DFT results

P6222 TaGe2(0001) on P63/mmc Ho(0001) by r2SCAN+rVV10 -> work of separation 3.31 J m-2, shortest nearest-neighbour distance across the interface 2.69 Å, interfacial contact potential 1.01 eV
LaMg2 (100) grown on TaMoN (001) by r2SCAN+rVV10 -> work of separation 1.93 J m-2, shortest nearest-neighbour distance across the interface 2.09 Å, interfacial contact potential 0.789 eV
MgS (100)/NbRuSb (110) interface by r2SCAN+rVV10 with HSE06 band edges -> VBM of MgS relative to NbRuSb -2.07 eV, CBM of MgS relative to NbRuSb 0.769 eV
LaYO3 (100) grown on InP (110) by r2SCAN+rVV10 -> work of separation 1.37 J m-2, shortest nearest-neighbour distance across the interface 2.12 Å, interfacial dipole -0.845 eV